First-principles data

mBEEF predicts that Se substituting for N (next to 3 Be and 1 P) in Be2PN3 (Cmc21) (1 in 18) (remark: doubtful: it includes the strain energy of another functional's geometry) has a substitution energy of 7.13 eV.

EAM (force field) predicts that Ag5Cu2Au (Pmm2) has a volume of 15.9 Å³ per atom.

DFT (r2SCAN) predicts that Ta substituting for Ni in B2 NiMn (Pm-3m) (1 in 16) has a density of states within about 0.4 eV of the Fermi level of 0.442 states/eV per atom, a spin polarisation near the Fermi level of -24.68 %, a net spin moment of the cell of 72.85 μB and a largest spin moment on one atom of 3.861 μB.

hybrid DFT (HSE06) predicts that intermetallic LaAuGaAl<sub>2</sub> (Imm2) (remark: doubtful: it includes the strain energy of another functional's geometry) has an energy of formation of -0.73 eV per atom.